DFT-PBEsol run on Cd2MgZnO4 in P-4m2, 1 + 1 superlattice finished: computed band gap = 0.37 eV
DFT-HSE06 run on WSe2, atomically thin sheet, two layers, parallel, Se over Se (remark: doubtful: the step to a band edge, which was taken from another method's bands, may not hold here) finished: ionization energy = 5.50 eV
MACE-MPA-0 (machine-learned potential) run on MnNi3Al4 in P4/mmm finished: volume = 12.3 Å³/atom
rev-vdW-DF2 run on beta-W-type Nb3In (remark: doubtful: it includes the strain energy of another functional's geometry) finished: energy of formation = 0.03 eV/atom
PBE+D3(BJ) run on TiSnSe2S2 in P3m1, 4 + 4 superlattice finished: volume = 22.1 Å³/atom
HSE03 run on InTe, sheet, two layers, turned 180°, Te over In finished: electron affinity = 3.93 eV
MACE-MPA-0 (machine-learned potential) run on YTaSi2 in Pmc2_1 finished: volume = 18.0 Å³/atom
PBE+D3 run on AlGaN2 in P3m1, 1 + 1 superlattice finished: volume = 11.1 Å³/atom
SCAN run on GeSi2C3 in P63mc finished: computed band gap = 2.23 eV
DFT-PBEsol run on ThNBr in P4/nmm (remark: doubtful: it relaxed to a cell whose proportions differ from the given one's by over 8%) finished: elastic constant C33 = 41.24 GPa, elastic constant C44 = 36.21 GPa, Poisson's ratio (Hill average) = 0.228, longitudinal speed of sound in a polycrystal = 3.572 km/s, transverse speed of sound in a polycrystal = 2.121 km/s, elastic Debye temperature = 255.2 K
DFT-PBE run on PdPtGeSi in Pm, 1 + 1 superlattice finished: mean distance from Pt to its 10 nearest neighbours = 2.727 Å, mean distance from Pd to its 10 nearest neighbours = 2.730 Å
optB88-vdW run on PbBr2, sheet, two layers, parallel, Br over a deeper Br finished: binding energy of the two layers = 0.240 J/m²
SevenNet-l3i5 (machine-learned potential) run on Sc2TaNbRu2Fe2 in P4mm, 1 + 1 superlattice finished: bulk modulus = 142 GPa
PBE+D3(BJ) run on CoO2, atomically thin sheet finished: lattice constant a = 2.805 Å, mean distance to the nearest neighbour = 1.872 Å, height between the outermost atoms = 1.879 Å
DFT-r2SCAN run on Ru4Zn2SnGe in P4/mmm, 3 + 3 superlattice finished: density = 10.60 g/cm³, mean distance to the nearest neighbour = 2.623 Å, lattice constant a = 3.061 Å, lattice constant c = 36.42 Å, mean distance from Ge to its 8 nearest neighbours = 2.580 Å, mean distance from Sn to its 8 nearest neighbours = 2.707 Å
DFT (LDA) run on Ti6AlInC2 in P4/mmm, 1 + 1 superlattice finished: density of states within about 0.4 eV of the Fermi level = 0.696 states/eV per atom